When tetragonal Zr-Ta-Pd compound Zr2TaPd9 (P4/mmm, #123) is calculated with r2SCAN meta-GGA, the DOS(EF) is 0.65 per eV per atom.